Calculated properties

Crystal	Space group	Functional	Remark	Mixing enthalpy with respect to Pnma BaIr and Pnma SrIr [meV atom⁻¹]
BaSrIr2	Pmc21	LAK	doubtful: it includes the strain energy of another functional's geometry	8.394